DFT results

Within PBE0, lithium aluminum tetrafluoride (No. 216) is found to have a net spin moment of 0.00 μB/atom.